{"formula": "CaMg2MnH8", "sg": "#164", "xc": "r2SCAN", "Mn 3d orbital occupancy per atom": 6.3, "DOS-weighted average of E − E_VBM over occupied Mn 3d states [eV]": -1.70, "H 1s orbital occupancy per atom": 1.5, "DOS-weighted average of E − E_VBM over occupied H 1s states [eV]": -4.01}
{"formula": "TiVRhAl", "sg": "#216", "xc": "r2SCAN", "Ti 3d orbital occupancy per atom": 2.9, "DOS-weighted average of E − E_VBM over occupied Ti 3d states [eV]": -2.29, "V 3d orbital occupancy per atom": 3.9, "DOS-weighted average of E − E_VBM over occupied V 3d states [eV]": -1.83, "Rh 4d orbital occupancy per atom": 8.3, "DOS-weighted average of E − E_VBM over occupied Rh 4d states [eV]": -3.36}
{"formula": "MgAlSi", "sg": "#62", "xc": "r2SCAN", "Al 3p orbital occupancy per atom": 2.3, "occupied Al 3p band centre relative to EF [eV]": -5.06, "Si 3p orbital occupancy per atom": 3.5, "occupied Si 3p band centre relative to EF [eV]": -3.81}
{"formula": "Dy2OSeF2", "sg": "#176", "xc": "r2SCAN", "F 2p orbital occupancy per atom": 5.6, "DOS-weighted average of E − E_VBM over occupied F 2p states [eV]": -5.75}
{"formula": "YRu2IrC", "sg": "P4/mmm", "xc": "r2SCAN", "C 2p orbital occupancy per atom": 3.2, "occupied C 2p band centre relative to EF [eV]": -6.00}
{"formula": "ordered Ag7Sn0.5Ge0.5", "sg": "#38", "xc": "r2SCAN", "Ge 4s orbital occupancy per atom": 1.7, "occupied Ge 4s band centre relative to EF [eV]": -8.11, "Ge 4p orbital occupancy per atom": 3.1, "occupied Ge 4p band centre relative to EF [eV]": -3.48}
{"formula": "PbFCl-type EuOCl", "xc": "r2SCAN", "Cl 3p orbital occupancy per atom": 5.4, "occupied Cl 3p band centre relative to EF [eV]": -2.50}
{"formula": "ScFe3C", "sg": "Pm-3m", "xc": "r2SCAN", "Sc 3d orbital occupancy per atom": 1.9, "occupied Sc 3d band centre relative to EF [eV]": -1.82, "Fe 3d orbital occupancy per atom": 6.7, "occupied Fe 3d band centre relative to EF [eV]": -2.16, "C 2p orbital occupancy per atom": 3.6, "occupied C 2p band centre relative to EF [eV]": -4.97}